Calculated properties

AM05 gives Sn3PbO8 (space group #71) (remark: doubtful: it includes the strain energy of another functional's geometry) a mixing energy relative to PbO2 and SnO2 in the P42/mnm structure of 12.09 meV per atom.